Simulation summary

Q: What does optPBE-vdW give for rhombohedral Hf-Nb-Mn compound Hf2NbMn3 (R-3m, #166)?
A: The mean atomic volume is 15.7 Å3/atom.